## Ti(H2PO4)(PO4) (P21/c)
r2SCAN+rVV10 shifted to the HSE06 gap results
refractive index at 589 nm (at 5° from c): 1.74
refractive index at 589 nm (along b): 1.77
refractive index at 589 nm (nearly perpendicular to the bc plane): 1.80